Simulation summary

an optimally tuned hybrid (PBE-based) predicts that PbHg2F6 (space group Cmce, no. 64) has a tuned short-range exact-exchange mixing parameter of 35.7 % and a quadratic spread of the Wannier function used to tune the functional of 0.63 Å².